First-principles data

| Crystal | Space group | Case | Method | Result |
|---|---|---|---|---|
| C18H12N2O2 | #5 | - | HSE06+D3(BJ) | calculated smallest direct gap 3.787 eV |
| Bi2Sb4SeTe8 | #8 | under biaxial strain of +1.2% in the (001) plane | GW (G0W0@r2SCAN) | calculated smallest direct gap 0.486 eV |
| Cr4SnS8 | F-43m | spins tetrahedral | HSEsol | calculated smallest direct gap 0.612 eV; largest spin moment on one atom 2.905 μB |
| Cs3K2AuBi2 | R-3m | - | PBEsol | calculated smallest direct gap 0.914 eV |